Simulation summary

Within WC, Rh2AlZn in P4/mmm (remark: doubtful: it includes the strain energy of another functional's geometry) is found to have an energy of mixing ΔE_mix (reference states: RhZn and RhAl, both in space group Pm-3m) of -47.62 meV/atom.